Q: What does HSE06 hybrid DFT give for a Ge vacancy near the relaxed Si0.25Ge0.75(001)/SiO2 interface (at a depth of 9.0 Å in the Si0.25Ge0.75 from interface 2, with 3 Ge + 1 Si as nearest neighbors) (remark: one site in one model; a nearby site is lower; a lower state of another sort isn't counted; this method missed its lab check)?
A: The ε(0/-1) − E_VBM, Si0.25Ge0.75 is 0.17 eV, the E_CBM(Si0.25Ge0.75) − ε(0/-1) is 0.66 eV, the ε(0/-1) − E_VBM, a-SiO2 is 4.53 eV and the E_C − E_t (0/-1, a-SiO2) is 2.94 eV.